Crystal & Symmetry & Case & Functional & Shear elastic modulus [GPa] & Young's modulus of elasticity [GPa] \\
\hline
TiCuAl & No. 63 & spin polarization neglected & r2SCAN meta-GGA & 87 & 216 \\
NbCoB & Pnma & - & r2SCAN meta-GGA & 160 & 400 \\
Mg$_{2}$Ni$_{3}$O$_{5}$ & No. 166 & - & r2SCAN meta-GGA & 114.8 & 288 \\
Ni$_{5}$Zn$_{2}$Ge & No. 25 & - & r2SCAN meta-GGA & 55 & 150 \\
Ta6MnNi2 & I4/mcm & no spin & r2SCAN meta-GGA & 68 & 185 \\
Lu$_{3}$GaC & No. 221 & - & r2SCAN meta-GGA & 84 & 194 \\
VCoNi$_{2}$ & No. 63 & spin polarization neglected & r2SCAN meta-GGA & 110 & 289 \\
BaV(PO$_{4}$)$_{2}$ & No. 12 & - & r2SCAN+rVV10 & 48 & 118 \\
ThPtSi & I41md & - & r2SCAN meta-GGA & 42 & 115 \\
GdRh$_{2}$H$_{3}$ & No. 166 & - & r2SCAN meta-GGA & 30 & 84 \\
YRhSn & P-62m & - & r2SCAN meta-GGA & 44 & 117 \\
stage-1 LiC$_{6}$ & - & - & r2SCAN meta-GGA & 126 & 301 \\
Na$_{2}$Sc$_{2}$Sb$_{2}$O & No. 139 & - & r2SCAN+rVV10 & 42 & 105 \\
GdAu2 & Cmcm & - & r2SCAN meta-GGA & 28 & 76 \\
Mn$_{2}$PdRhTe$_{2}$ & No. 115 & - & r2SCAN meta-GGA & 26 & 73 \\
LiMo$_{2}$O$_{4}$ & No. 12 & - & r2SCAN+rVV10 & 75.7 & 190 \\
Be$_{3}$B$_{8}$ & No. 215 & spin polarization neglected & DFT (PBE) & 171 & 406 \\
Hg$_{2}$SO$_{4}$ & No. 13 & - & r2SCAN+rVV10 & 16 & 44 \\
TbWB$_{4}$ & No. 65 & - & DFT (PBE) & 195.3 & 454 \\
Na$_{3}$Gd$_{3}$Hg$_{2}$O$_{8}$ & No. 12 & - & r2SCAN meta-GGA & 28 & 72 \\
Zr$_{6}$FeSn$_{2}$ & No. 189 & spin polarization neglected & r2SCAN meta-GGA & 55.4 & 143 \\
FePO$_{4}$ & No. 15 & - & r2SCAN+U & 31 & 74 \\
Fe2Se3S & Pm & - & r2SCAN+rVV10 & 110 & 260 \\
LuPd2Si2 & I4/mmm & - & r2SCAN meta-GGA & 54 & 143 \\